Simulation summary

Crystal, Symmetry, Case, Method, Lattice constant a [Å], Lattice constant b [Å], Lattice constant c [Å], Density [g/cm³], Mean distance to the nearest neighbour [Å], Shortest distance from C to its first shell of neighbours [Å]
C14H14B2N2O12Pt, P-1, under an applied pressure of 3 GPa, r2SCAN+D3(BJ), 3.338, 9.897, 12.10, 2.668, 1.148, 1.076